Simulation summary

Calculations on a nanosheet of CdSn3O4 (Amm2, orthorhombic) (1 monolayer) with MACE-MPA-0 (machine-learned potential) (remark: doubtful: it includes the strain energy of another functional's geometry) yield a formation energy of -1.24 eV/atom. With PBEsol, we obtain for Ag2PtH4 (I4/mmm, tetragonal) a volume of 10.5 Å³/atom. With PET-OMAD-S (machine-learned potential), we obtain for neutral N in an interstitial position (N_i) in alpha-W (relative to the pure elements, supercell of 32 atoms) a formation energy of 0.79 eV. Calculations on a Cr substitutional on Mo (Cr_Mo) in ordered W0.5Mo0.5Se1.5Te0.5 (P3m1, trigonal) (on 1 of 4 sublattice sites) with SCAN yield a calculated widest gap near the Fermi level of 0.417 eV and a calculated gap between filled and empty levels of 0.417 eV. With HSE06@PBE, we obtain for a Ge substitutional on Si (Ge_Si) (site 1 of 2) in LaSi2NbO8 (I-4m2, tetragonal) (on 1 of 8 sublattice sites) a calculated widest gap near the Fermi level of 4.304 eV and a calculated gap between filled and empty levels of 4.304 eV. Calculations on a Mn substitutional on Ti (Mn_Ti) in ordered Hf0.5Ti0.5GeSi (F222, orthorhombic) (on 1 of 6 sublattice sites) with r2SCAN yield a density of states within about 0.4 eV of the Fermi level of 0.328 states/eV per atom, a spin polarisation near the Fermi level of 1.76 %, a net spin moment of the cell of 2.34 μB and a largest spin moment on one atom of 3.269 μB. With AM05, we obtain for a neutral Al vacancy defect (Vac_Al) (4-fold site) in SrAl4 (I4/mmm, tetragonal) (supercell of 25 atoms, under strontium-rich conditions) a formation energy of 0.69 eV. With PBE, we obtain for SnPb2CdZnSe5 (Cm, monoclinic) a hole mass (harmonic mean over directions) of 0.322 m_e. Calculations on the (001) surface of KSbSe2 (P2/c) (6.3 Å film) with HSE06@PBE yield an electron affinity of 3.61 eV. With WC, we obtain for the (11-20) surface of CoAuSi4 (R-3m) (7.8 Å film) a density of states within about 0.2 eV of the Fermi level of 0.419 states/eV per atom. Calculations on a nanosheet of ordered MoS1.5Se0.5 with r²SCAN+SOC yield an ionization energy of 5.90 eV. Calculations on InCu3O2 (P2, monoclinic) with PBEsol (remark: doubtful: it includes the strain energy of another functional's geometry) yield a formation energy of -0.36 eV/atom. With r²SCAN+SOC, we obtain for TaGeSi (I4mm) a density of states within about 0.4 eV of the Fermi level of 0.248 states/eV per atom. With PBE+D3(BJ), we obtain for a nanosheet of ordered SnS1.5Se0.5 (Pm, monoclinic) (number of layers: 3) a mean electron effective mass of 0.37 m_e. Calculations on the (110) surface of MgCuSn (F-43m) (11.0 Å film) with PBE yield a work function of 4.20 eV. Calculations on a neutral As vacancy defect (Vac_As) (next to 1 Al and 3 Ga) in Ga2AlAs3 (P3m1, trigonal) (relative to the pure elements, supercell of 24 atoms) with vdW-DF (remark: doubtful: it includes the strain energy of another functional's geometry) yield a formation energy of 2.56 eV.